AuBaCaGa in R3m, #160 | r2SCAN+SOC | calculated band gap 0.0 eV
Ca₃La₄Mg₃ in P2/m, #10 | HSE06 hybrid DFT | ΔEf 0.0 eV per atom